Calculated properties

At the DFT (r2SCAN) level, MnNi5Ag6 (Immm) shows an electronic DOS in a window of about ±0.4 eV centered on the Fermi energy of 0.907 states/eV per atom, a DOS spin polarization near E_F of -56.32 % and a maximum local spin moment of 4.222 μB.

At the GW (G₀W₀@r2SCAN) level, trigonal ordered SnTe0.25S1.75 (P3m1, no. 156) shows a computed smallest direct gap of 1.738 eV.

At the DFT (LDA) level, Pt3AgCu4 (Pmm2) shows an electronic DOS in a window of about ±0.2 eV centered on the Fermi energy of 0.491 states/eV per atom.

At the MS-PBEl level, rhombohedral Mg3La4Sn (R-3m, no. 166) shows a V/N of 30.9 Å^3/atom.

At the optPBE-vdW level, andalusite (Al2SiO5) (under +3.6% shear between [100] and [001]) shows a hole effective mass (harmonic mean over directions) of 3.300 m₀.

At the optPBE-vdW level, hexagonal vanadium(II) sulfide (P63mc, no. 186) (remark: doubtful: it includes the strain energy of another functional's geometry) shows an E − E(Pnma) of 363.7 meV/atom.

According to DFT (LDA), tetragonal Sc5SiTe4 (I4/m, no. 87) (+4.5% (001) biaxial strain) has an electronic DOS in a window of about ±0.2 eV centered on the Fermi energy of 0.651 states/eV per atom.

According to HSE12, monoclinic IrNiAg3Pt2 (Cm, no. 8) has an electronic DOS in a window of about ±0.2 eV centered on the Fermi energy of 0.272 states/eV per atom, a DOS spin polarization near E_F of -18.92 % and a maximum local spin moment of 1.212 μB.

According to MACE-MPA-0 (machine-learned potential), cubic Zr4Pd7Ge6 (Im-3m, no. 229) has a modulus of rigidity (Hill average) of 57.34 GPa, a Hill Young's modulus E_H of 152.7 GPa, a stiffness matrix element C11 of 226.5 GPa, a stiffness matrix element C12 of 113.8 GPa, a stiffness matrix element C44 of 58.03 GPa and a Poisson's ratio (Voigt–Reuss–Hill average) of 0.332.

According to hybrid DFT (HSE06), orthorhombic FeCoPtAu5 (Pmm2, no. 25) (remark: doubtful: it includes the strain energy of another functional's geometry) has an E_form of 0.00 eV/atom.

At the hybrid DFT (HSE06) level, triclinic KB3S5 (P1, no. 1) shows a cell parameter a of 5.466 Å, a unit cell dimension b of 6.053 Å, a lattice parameter c of 6.390 Å, a crystallographic density D_x of 2.006 g/cm3 and an average nearest-neighbor distance ⟨d_NN⟩ of 1.976 Å.

At the r2SCAN+D3(BJ) level, CdSbI (P21/m) (remark: doubtful) shows a lowest optical-branch frequency at the BZ center (negative for an imaginary mode) of 15.18 cm-1.